Simulation summary

We ran DFT (PBEsol) on ZrO2 in the tetragonal P42/nmc structure with Al replacing 12.5% of the cations, charge-balanced by vacancies on 3.12% of the O sites (epitaxially strained to the (001) plane of the polar phase at 0% biaxial strain, in its own lowest-energy orientation, single Zr28Al4O62 SQS) (remark: the same calculation in r2SCAN+rVV10 missed its lab check; the tetragonal cell is distorted, and is tetragonal only on average) and found that its energy relative to the monoclinic film is 8.5 meV per formula unit.